Cl on C's site next to interstitial H in 4H-SiC (P63mc) (4H polytype, charge +1, spin 1/2, on the quasi-cubic site of C, about C1 symmetry, nucleus: C with 4 Si at 1.86 to 1.89 Å, 4.36 Å from the atom with the most spin) was studied in HSE06 hybrid DFT, where its A_iso(¹³C) equals 44.2 MHz, its axial component b of the carbon-13 hyperfine tensor (A∥ = a + 2b) equals 1.03 MHz, its ∫(ρ↑ − ρ↓) dV over the atom's Voronoi cell equals 0.016 electrons, its PAW-sphere s spin population of the atom equals 0.006 electrons and its p-orbital spin population in the atom's PAW sphere equals 0.005 electrons.

A substitutional fluorine impurity (F_C) in cubic diamond (carbon) (charge -2, spin 1/2, about Cs symmetry, nucleus: C with 3 C at 1.45 to 1.46 Å, 2.95 Å from the atom with the most spin, mean of 2 alike) was studied in PBEsol on HSE06 geometries, where its A_iso(¹³C) equals 27.5 MHz, its axial component b of the carbon-13 hyperfine tensor (A∥ = a + 2b) equals 15.3 MHz and its ∫(ρ↑ − ρ↓) dV over the atom's Voronoi cell equals 0.129 electrons.